Calculated properties

Calculations on monoclinic Cd3S2Se4Zn3 (Pm) with r2SCAN meta-GGA yield a mean interatomic distance between selenium and its 4 nearest neighbouring atoms of 2.560 angstrom.